DFT results

compound & system & functional & remark & largest depth attained by Ar along the inward normal from the uppermost host atom (negative above it) [Å] & smallest projectile–Mo internuclear distance during the collision [Å] & peak recoil kinetic energy of any single Mo atom in the slab [eV] \\
\hline
clean Mo(110) & one impact of a neutral 75 eV Ar atom, incidence angle 0° from the normal, aiming point displaced 0.1 Å from the centre of the widest gap between the outermost atoms, closest approach of the incident line 1.56 Å to one topmost Mo and 1.72 Å to another, substrate temperature 0 K & r2SCAN molecular dynamics & one trajectory, not a mean & 1.13 & 1.31 & 35.92 \\